- boron nitride (BN) (F-43m), nitrogen on the boron site (N_B), charge -1, Cs symmetry, atom: the defect's N, with 2 N as neighbours: r²SCAN highest single-atom vibrational wavenumber with all other atoms frozen 808 cm-1, single-atom vibrational frequency along the axis of intermediate stiffness with all other atoms frozen 748 cm-1, single-atom vibrational frequency in the softest direction with all other atoms frozen 553 cm-1
- hafnia (HfO2) (Pca2_1), silicon–oxygen defect pair (Si_Hf–O_i), charge -2, at a 3-fold site of O, C1 symmetry, atom: the defect's O, with 1 Si, 2 Hf and 6 O as neighbours: r²SCAN highest single-atom vibrational wavenumber with all other atoms frozen 735 cm-1, single-atom vibrational frequency along the axis of intermediate stiffness with all other atoms frozen 562 cm-1, single-atom vibrational frequency in the softest direction with all other atoms frozen 348 cm-1
- 4H-silicon carbide (P6_3mc), fluorine–germanium defect pair (F_C–Ge_Si), 4H polytype, charge -1, C1 symmetry, atom: the defect's F, with 1 Si as neighbours: PBEsol at r²SCAN's lattice highest single-atom vibrational wavenumber with all other atoms frozen 534 cm-1
- wurtzite GaN (P63mc), Mn on Ga's site next to P on N's site, charge +1, Cs but nearly C3v symmetry, atom: the defect's P, with 1 Mn and 3 Ga as neighbours: r²SCAN highest single-atom vibrational wavenumber with all other atoms frozen 411 cm-1, single-atom vibrational frequency along the axis of intermediate stiffness with all other atoms frozen 397 cm-1, single-atom vibrational frequency in the softest direction with all other atoms frozen 396 cm-1
- monoclinic zirconium dioxide, germanium–oxygen defect pair (Ge_Zr–O_i), charge 0, at a 4-fold site of O, C1 symmetry, atom: the defect's O, with 1 O, 1 Ge and 2 Zr as neighbours: r²SCAN (remark: the structure may be metastable in r2SCAN) highest single-atom vibrational wavenumber with all other atoms frozen 719 cm-1, single-atom vibrational frequency along the axis of intermediate stiffness with all other atoms frozen 550 cm-1, single-atom vibrational frequency in the softest direction with all other atoms frozen 245 cm-1